Calculated properties

V_Si + 3 H near the Si3N4/Si(001) interface, Si side of interface 1, d = 3.8 Å / HSE06 hybrid DFT (remark: one site in one model; the defect moves or rebonds away from this site; includes a wider rearrangement of the stack; its rebonding leaves an atom further out short of a bond; not checked against measurements) / binding energy (positive if bound) relative to 3 free H atoms (charge -1 before and after) 8.55 eV